Computed values

1. InCuCoSc (F-43m, No. 216): r2SCAN R at λ = 450 nm 43 %, R at λ = 550 nm 42 %, R at λ = 633 nm 49 %, R at λ = 650 nm 49 %